Computed values

Ba2GaO6Os (Fm-3m, No. 225)
functional: DFT-r2SCAN
remark: not the ground state
isotropic Poisson ratio (VRH): 0.279
longitudinal wave velocity of the polycrystalline aggregate: 5.991 km s⁻¹
transverse elastic wave velocity in the polycrystal: 3.319 km s⁻¹
Debye temperature derived from elastic moduli: 470.5 K

ordered Ga0.5In0.5N (R-3m, No. 166), biaxial ε∥ = -1.2%, (0001) plane
functional: GFN1-xTB (tight binding)
atomic volume: 12 Å³/atom

Al2GaInSb4 (Pmm2, No. 25)
functional: DFT-PBEsol
atomic volume: 30 Å³/atom

Au2NaNi2P4 (P-3m1, No. 164)
functional: PET-OMat-S (machine-learned potential)
atomic volume: 19 Å³/atom

Ga7P3Sb4 (R3m, No. 160), +2% uniaxial deformation along [0001]
functional: BLYP+D3(BJ)
calculated E_gap: 0.0 eV

zircon-type lutetium arsenate
functional: r²SCAN+rVV10
remark: doubtful: it includes the strain energy of another functional's geometry
enthalpy of formation: -2.7 eV/atom

bismuth ferrite (BiFeO3) (R3c, No. 161), magnetic moments reversed on every other (0001) plane
functional: LDA+U
calculated E_gap: 2.0 eV

Br6GeRb2Sn (P4/mmm, No. 123), in the unit cell of Rb2SnGeI6
functional: PBEsol+D3
calculated E_gap: 0.7 eV